Calculated properties

We ran HSE06 on a carbon-on-nitrogen substitution in Zn₂Ta₃N (space group P4₁32) (substitution level 1/4) and found that its theoretical HOMO-LUMO gap is 0.000 eV.